Computed values

compound & space group & method & net magnetic moment μ [μ_B/atom] \\
\hline
cubic MgNbCo$_2$ & Fm$\bar{3}$m, no. 225 & rVV10+SOC & 0.3 \\